Simulation summary

With r²SCAN on HSE06 geometries, we obtain for the complex formed by Na incorporated on the Mg sublattice and Na incorporated on the Mg sublattice (Na_Mg–Na_Mg) in magnesium oxide (Fm-3m) (charge 0, spin 1, about D2h symmetry, nucleus: O with 6 Mg at 2.11 to 2.20 Å, 2.65 Å from the atom with the most spin, mean of 2 alike) (remark: HSE06, which gave the structure, may spread the hole too far) an e²qQ/h for ¹⁷O of -3.67 MHz and a net unpaired spin inside the atomic Voronoi polyhedron of 0.202 electrons.
With LAK on r²SCAN geometries, we obtain for crystalline InGaZnO4 (R3m) containing 4.9×10²⁰ cm⁻³ of substitutional F on 1% of the O positions (crystal with Ga and Zn in separate layers, periodic array of neutral dopants, site beside 1 Ga and 3 Zn, at the undoped r2SCAN lattice, site symmetry 3m, no spin-orbit coupling) (remark: not checked against measurements; another form is close in energy, and other methods may prefer it) a Fermi level relative to the conduction band minimum of 0.757 eV.
With RPBE//rev-vdW-DF2, we obtain for the reaction MoO2Cl2* → MoOCl2* + O* on Si-terminated Mo3Si(110) precovered with 7.4 Cl per nm² (1.35 nm² cell) (remark: the layer rearranges into a higher form than its reference, and a lower one may exist; any barrier to entering the layer is left out) an Ea,app (from the gas-phase reactant) of 2.02 eV.
With PBEsol ΔSCF on r²SCAN geometries, we obtain for N on O's site next to a vacancy of O in rhombohedral LaAlO3 (R-3c) (charge +1, atom: O with 2 Al at 1.77 to 1.89 Å and 4 La at 2.55 to 2.90 Å, 3.8 Å from the defect) (remark: such values missed their lab check) an O 1s XPS chemical shift relative to the defect-free host of 0.54 eV.
With rev-vdW-DF2, we obtain for Ni(acac)2 + O → Ni(acac) + CH3C(O)2CHC(CH3)O, all adsorbed on Ni(111) (acac: acetylacetonate) (remark: this method puts whole depositions too far uphill) a reaction energy with each species adsorbed separately of 1.36 eV.
Calculations on an In atom (bonded to 5 O; 3.62 Å from the defect) at interstitial H (charge +1; as a hydroxyl; nearest metals Ga at 2.4 Å, In at 2.6 Å, In at 2.7 Å, In at 2.8 Å and In at 3.1 Å) in a-In-Ga-O (cation ratio In:Ga = 3:1) with r2SCAN (remark: not checked against measurements; a learned potential made the glass; without the cell's charged background, about 0.2 eV higher per unit of positive charge; with the core hole its sign may differ) yield an initial-state indium 1s core-electron binding energy minus its mean value in the film without defects of -0.03 eV and an In 1s BE shift (initial state only, same atom, defective minus pristine) of -0.01 eV.
With HSE06, we obtain for Mo incorporated on the Al sublattice (Mo_Al) in luzonite Ga0.75Al0.25As (P-43m) (an ordered alloy) a highest stable defect charge state of 1 e and a lowest stable defect charge state of -1 e.
Calculations on the band of the antisymmetric C-H stretch of CH3 bonded to N (mixed with the antisymmetric C-H stretch of CH3 bonded to C; the higher in wavenumber of 2 such; 2 modes per cell) at the reacting site after the step N-H* + Mo(NtBu)2(NMe2)2 → N-Mo(NtBu)2(NMe2)* + HNMe2 on β-Si3N4(0001) with 6.0 NH2 and 6.0 NH per nm² (1.5 nm² cell) with r²SCAN+rVV10 (remark: not checked against measurements; the product may have lower forms) yield an IIR per cell (E ⊥ surface) of 3.6 km/mol.
Calculations on B incorporated on the As sublattice (B_As) in zinc blende aluminum arsenide (F-43m) (neutral, 2 unpaired electrons) with r²SCAN + T-matrix and Boltzmann transport (remark: this method missed its lab check; leaves out scattering by the defect's spin or reorientation; rough, as its electronic state depends on the k-points; sensitive to a small gap between the defect's levels) yield a defect density threshold for 10% suppression of κph at T = 300 K of 1.1e+18 cm^-3 and a defect density threshold for 50% suppression of κph at T = 300 K of 1.8e+19 cm^-3.
With HISS, we obtain for an N vacancy with added H and F near the interface of Al2O3 on GaN(0001) (1.5 Å into the GaN from interface 1, the Ga face, (0001), of GaN against Al2O3) (remark: one site in one model; the defect moves or rebonds away from this site; includes a wider rearrangement of the stack; its depth differs with its charge; not checked against measurements) an energy released on binding free H and F atoms, with the system held at charge +2 throughout of 6.31 eV and a binding energy (positive if bound) relative to a free H atom and a free F atom (Fermi level at mid-gap of GaN) of 6.40 eV.
With r²SCAN+rVV10, we obtain for the reaction Hf-O + H2 → Hf-H + H-O of one molecule with one Hf-O bond in HfAl2O5 in the amorphous state (at one 2.11 Å bond picked as typical, with the attacked Hf bonded to 8 O, and the leaving O to 2 Al and 1 Hf at angles of 106° and 113° to the bond) (remark: a learned potential made the glass; other bonds change too; the attacked bond doesn't fully break) a ΔE_ZPE at the TS (vs. free gas + empty glass) of 0.19 eV and a ZPE correction to the reaction energy (from the gas-phase molecule and pristine glass) of 0.27 eV.
With optB88-vdW//rev-vdW-DF2, we obtain for the reaction Rh(EtCp)(cod)* → Rh(EtCp)* + cod* on Rh(211) (cod: 1,5-cyclooctadiene) (remark: this method puts whole depositions too far uphill; an adsorbate's ring lies on the surface, and has nearly left its metal) a reaction energy with each species adsorbed separately of -1.68 eV.
With ωB97X-D3(BJ), we obtain for the gas-phase protolysis Ta((CH3)3CN)(N(CH3)2)3 + N2H4 → Ta((CH3)3CN)(N(CH3)2)2(NH2NH) + HN(CH3)2 an activation entropy at 298 K and 1 bar relative to the separated reactants on the singlet surface of -189.4 J/(mol K) and a zero-point energy correction to the activation enthalpy from separated reactants (singlet pathway) of -2.8 kJ mol⁻¹.
With HSE06 on r²SCAN geometries, we obtain for a Zn atom (bonded to 5 O at 1.94 to 2.19 Å) in a-Ga-Zn-O (cation ratio Ga:Zn = 1:2) (defect-free, quenched sample 3) (remark: such values missed their lab check; a learned potential made the glass) a ⁶⁷Zn C_Q of 25.2 MHz.
Calculations on the cleavage of the Si–N bond in the cluster model Si(SiH3)3–NHSiH3 of silicon-rich nitride by HF in water (3 further explicit waters, etchant at 1 mol/L, associative path) with PBE0-D3(BJ)/SMD//B3LYP-D4 (remark: this method missed its lab check; the change with temperature is unreliable; ωB97M-V's Si-N barriers are far below those from measured etch rates) yield a lg(k/s⁻¹) per bond from Eyring theory at 80 °C and c(etchant) = 1 mol/L of 2.1.
With r²SCAN on HSE06 geometries, we obtain for the complex formed by W incorporated on the Hf sublattice and Mg incorporated on the Hf sublattice (W_Hf–Mg_Hf) in ordered Hf0.5Zr0.5O2 (Pc) (polar orthorhombic phase, Hf and Zr in alternate (001) planes, charge -1, spin 1/2, about C1 symmetry, nucleus: W with 7 O at 1.92 to 2.27 Å, part of the defect and with the most spin) (remark: transition-metal guests' couplings missed their lab check; the orbital term is left out, and may be large; the isotropic part lacks core polarization; in a test radical the isotropic part was over 25% off the all-electron value) an anisotropic ¹⁸³W hyperfine coupling constant b (A∥ = a + 2b) of -31.0 MHz.